{"formula": "gaseous NbF5(PMe3)", "case": "name: pentafluoro(trimethylphosphine)niobium", "xc": "binary-encounter-Bethe (BEB) theory on Hartree-Fock orbitals with an ωB97M-V threshold", "remark": "not checked against measurements", "total electron impact ionisation cross-section at 100 eV [Å²]": 18.3, "total electron impact ionisation cross-section at 200 eV [Å²]": 15.9, "total electron impact ionisation cross-section at 500 eV [Å²]": 10.0, "total electron impact ionisation cross-section at 1000 eV [Å²]": 6.28}